Task: estimate the vdW-DF-cx result for Pt₃NiGe₂Si₂ (Pm, no. 6).
Answer: formation enthalpy -0.53 eV atom⁻¹

Q: What does PBE give for LaAsO3 (P21/m)?
A: The formation enthalpy is -2.46 eV atom⁻¹.

Task: estimate the PBE result for Nb2AlNi (Pmm2) (at 8 GPa).
Answer: Fermi-level density of states 0.930 states/eV per atom and average band velocity magnitude at E_F 2.726 10⁵ m/s

Q: What does rigid-ion Morse (force field) give for anatase TiO2 (I41/amd)?
A: The relative energy E_rel (reference: Pbcn structure) is 11.59 meV per atom.